Computed values

We ran ωB97M-V//ωB97X-D3(BJ) on gaseous ZrCl4(OMe2) (name: tetrachloro(dimethyl ether)zirconium) and found that its Zr 4d weight in the excess-electron MO of the relaxed anion is 74 %, its Cl 3p weight in the excess-electron MO of the relaxed anion is 16 %, its fraction of the relaxed anion's excess-electron orbital outside the occupied free-atom shells is 10 % and its root-mean-square (RMS) radius of the orbital occupied by the extra electron in the geometry-optimized anion is 1.6 Å.

When the fcc Ir(111) / 2 atomic planes of bcc W(110) / fcc Ir(111) junction (listed from the bottom up, matched at 15:14:15 surface cells, strained by up to 1.8%, each crystal's close-packed rows turned from the last one's by 11° then 11°, the two leads twinned) is calculated with PBEsol + Landauer transport (remark: the same calculation in r2SCAN missed its lab check on sharp joins of pure metals; an idealized interface), the RA is 1.36 fΩ m², the average probability of electron reflection is 72.1 % and the Landauer conductance divided by cross-sectional area is 0.5296 ×10¹⁵ S/m².

We ran r²SCAN + Boltzmann transport with a constant mean free path on Ba₂Nb₅O₉ (P4/mmm) (r2SCAN structure) (remark: not checked against measurements) and found that its transverse ordinary magnetoresistance Δρ/ρ0 (three-axis mean, B × mean free path = 100 T·nm) is 0.73 %, its transverse ordinary magnetoresistance Δρ/ρ0 (three-axis mean, B × mean free path = 1000 T·nm) is 50 %, its longitudinal orbital MR (three-axis average, field × mean free path = 100 T nm) is 0.052 % and its longitudinal orbital MR (three-axis average, field × mean free path = 1000 T nm) is 0.55 %.

When the gas-phase ion-pair formation e⁻ + SiHFClBr → SiFClBr⁺ + H⁻ + e⁻ is calculated with ωB97M-V//ωB97X-D3(BJ) (remark: not checked against measurements), the minimum energy thermochemically required for the reaction at 0 K is 11.14 eV.

We ran HSE06 on r²SCAN geometries on an O atom (neighbours In at 2.07 Å (which has 5 O), In at 2.07 Å (4 O), In at 2.25 Å (5 O); 2.17 Å from the defect) at an O vacancy holding one H (charge 0; as H on metal; the missing O was bonded to 4 In; nearest metals In at 2.0 Å, In at 2.2 Å, In at 2.2 Å, In at 2.7 Å and Zn at 3.6 Å) in amorphous In-Zn-O with In:Zn = 2:1 (remark: a learned potential made the glass; it may ionize in a larger cell; this form is never the stable one in HSE06) and found that its integrated s spin density within the atom's PAW sphere is 0.008 electrons and its atomic p spin population (PAW sphere) is 0.072 electrons.

When Ta(CH3CH(CH2)CH3)F4 adsorbed on Al-terminated Al3Ta(110) is calculated with rev-vdW-DF2 (remark: this method missed its lab check), the ΔEf [Ta(s), CH₄(g), HF(g), H₂(g) reference] is -3.72 eV.

When a 3-atom Ni cluster on CH₃-terminated Si(111), with one CH₃ per top-layer Si atom (lowest form found, unreacted with the surface) is calculated with rev-vdW-DF2 (remark: the same calculation in r2SCAN+rVV10 missed its lab check; an atom lies within the surface; the flat form isn't level), the cluster binding energy per atom vs. separated adatoms on the surface (positive = bound) is 0.17 eV and the formation energy per atom relative to the bulk metal is 0.64 eV.

We ran PBEsol ΔSCF on r²SCAN+rVV10 geometries on an I atom (bonded to Si of the surface) of reacted HI (split into I (on Si) and H (on Si)) on bare NiSi (010) substrate (Pnma axes, b < a, c) (coverage 0.89 per nm²) (remark: its lab check passed, but had no case like this; the thin slab distorts; the surface is metastable, as it has a lower form; other products may be lower) and found that its EB(I 3d5/2) (EF = 0, calibrated to one experimental line) is 619.24 eV.